According to DFT (PBEsol), cation-deficient wurtzite AlN with 2.08% of cation sites vacant to compensate O on 6.25% of anion sites ((0001) film at +3% biaxial strain, Al47N45O3 cell) (remark: the same calculation in r2SCAN+rVV10 missed its lab check) has an electromechanical coupling kt² of 17.4 %.

At the r²SCAN+rVV10 level, wurtzite Ga₀.₇₅Sc₀.₂₅N alloyed with La at 16.7% of the cation sites (stress-free, one quasi-random Ga28Sc12La8N48 cell) (remark: not checked against measurements) shows an electromechanical coupling kt² of 8.3 %.

At the DFT (PBEsol) level, wurtzite AlN with B on 16.7% of the cation sites ((0001) film at +1% biaxial strain, one quasi-random Al40B8N48 cell) (remark: the same calculation in r2SCAN+rVV10 missed its lab check) shows an electromechanical coupling kt² of 7.7 %.

At the hybrid DFT (HSE06) level, wurtzite GaN with Sc on 16.7% of the cation sites, with the dopants confined to every second basal plane (stress-free, Ga40Sc8N48 cell) (remark: not checked against measurements) shows an electromechanical coupling kt² of 3.4 %.

According to DFT-LDA, wurtzite ZnO alloyed with Ca at 33.3% of the cation sites (stress-free, one quasi-random Zn32Ca16O48 cell) (remark: not checked against measurements) has an electromechanical coupling kt² of 22.9 %.

According to r²SCAN+rVV10, wurtzite AlN alloyed with Sc at 50% of the cation sites ((0001) film at +1% biaxial strain, one quasi-random Al24Sc24N48 cell) (remark: this method missed its lab check) has an electromechanical coupling kt² of 47.1 %.

At the hybrid DFT (HSE06) level, wz-AlN:Ga,Lu with 16.7% Ga and 16.7% Lu as percentages of all cation sites (stress-free, one quasi-random Al32Ga8Lu8N48 cell) (remark: the same calculation in r2SCAN+rVV10 missed its lab check) shows an electromechanical coupling kt² of 9.5 %.

At the r²SCAN+rVV10 level, wurtzite AlN with B on 20.8% of the cation sites (stress-free, one quasi-random Al38B10N48 cell) (remark: this method missed its lab check) shows an electromechanical coupling kt² of 2.4 %.

At the hybrid DFT (HSE06) level, wz-AlN:Ga,Gd with 8.33% Ga and 8.33% Gd as percentages of all cation sites (stress-free, one quasi-random Al40Ga4Gd4N48 cell) (remark: the same calculation in r2SCAN+rVV10 missed its lab check) shows an electromechanical coupling kt² of 7.0 %.

At the DFT-LDA level, wurtzite AlN with Mg on 8.33% of the cation sites and V on 4.17% of the cation sites (stress-free, one quasi-random Al42Mg4V2N48 cell) (remark: the same calculation in r2SCAN+rVV10 missed its lab check) shows an electromechanical coupling kt² of 8.8 %.

At the DFT-LDA level, wurtzite-structure ZnO with 4.17% cation-site occupancy by scandium and 2.08% charge-compensating metal-site vacancies (stress-free, one quasi-random Zn45Sc2O48 cell) (remark: not checked against measurements; functionals disagree widely) shows an electromechanical coupling kt² of 32.5 %.

At the DFT-LDA level, wurtzite Al₀.₇₅Sc₀.₂₅N alloyed with La at 16.7% of the cation sites ((0001) film at -3% biaxial strain, one quasi-random Al28Sc12La8N48 cell) (remark: the same calculation in r2SCAN+rVV10 missed its lab check) shows an electromechanical coupling kt² of 4.4 %.

According to DFT (PBEsol), wurtzite-structure ZnO with 2.08% cation-site occupancy by hafnium and 2.08% charge-compensating metal-site vacancies (stress-free, one quasi-random Zn46HfO48 cell) (remark: not checked against measurements; the gap is narrow, which makes responses unsure) has an electromechanical coupling kt² of 9.6 %.

According to DFT (r2SCAN), wurtzite GaN alloyed with Lu at 4.17% of the cation sites (stress-free, one quasi-random Ga46Lu2N48 cell) (remark: not checked against measurements) has an electromechanical coupling kt² of 1.8 %.

At the r²SCAN+rVV10 level, wz-AlN:Zn,Zr with 8.33% Zn and 8.33% Zr as percentages of all cation sites (stress-free, one quasi-random Al40Zn4Zr4N48 cell) (remark: this method missed its lab check) shows an electromechanical coupling kt² of 8.5 %.

At the r²SCAN+rVV10 level, wurtzite AlN alloyed with B at 4.17% of the cation sites ((0001) film at +3% biaxial strain, one quasi-random Al46B2N48 cell) (remark: this method missed its lab check) shows an electromechanical coupling kt² of 14.7 %.